Simulation summary

r2SCAN+rVV10 run on hexagonal CdSe finished: net magnetic moment μ = 0.00 μ_B/atom
r2SCAN meta-GGA run on orthorhombic BaSrSn (space group Pnma, No. 62), (100) facet finished: specific surface energy = 0.52 J m⁻²
Boltzmann equation in PET-MAD, on a structure that the potential relaxed and DFT didn't run on tetragonal BaAcCoNiC4 (space group P41, No. 76), temperature: 300 finished: average κL at 300 K (MLIP, BTE) = 1.48 W/mK, maximum directional lattice thermal conductivity κ_lat at T = 300 K (BTE with MLIP force constants) = 1.59 W/mK, phonon thermal conductivity κph in the direction where it is lowest, from the Boltzmann equation with an ML potential at 300 K = 1.27 W/mK, MLIP-based Boltzmann-transport lattice thermal conductivity anisotropy (highest/lowest direction) at 300 K = 1.25, mean lattice contribution to the thermal conductivity at 300 K with all elements monoisotopic (Boltzmann equation, machine-learnt potential) = 1.49 W/mK, mean relative phonon linewidth at 300 K (BTE, machine-learning potential) = 3.14 %
r2SCAN meta-GGA run on L12 Pd3Pt finished: calculated bandgap = 0.00 eV
HSE06 hybrid DFT run on orthorhombic Zn2PtO4 (space group Cmmm, No. 65) finished: calculated min. direct gap = 3.13 eV, calculated Eg^SOC = 3.11 eV
r2SCAN meta-GGA run on Sc2TcAu (space group P4/mmm) finished: cell volume per atom = 17.9 Å^3/atom
HSE06 hybrid DFT run on cubic Ag6O8(SO4) (space group F-43m, No. 216) finished: calculated bandgap = 0.97 eV
HSE06 hybrid DFT run on orthorhombic KCaHF2 (space group Pnma, No. 62) finished: calculated bandgap = 6.18 eV
r2SCAN meta-GGA run on cubic CaY3CO3 (space group Pm-3m, No. 221) finished: formation enthalpy = -2.59 eV per atom
r2SCAN meta-GGA run on hexagonal Y2ScS3 (space group P63/mmc, No. 194) finished: G = 50 GPa, Young modulus = 129 GPa
HSE06 hybrid DFT run on rhombohedral BaHfP2 (space group R-3m, No. 166) finished: formation enthalpy = -1.27 eV per atom
r2SCAN meta-GGA run on orthorhombic YSc3 (space group Cmcm, No. 63) finished: cell volume per atom = 27.2 Å^3/atom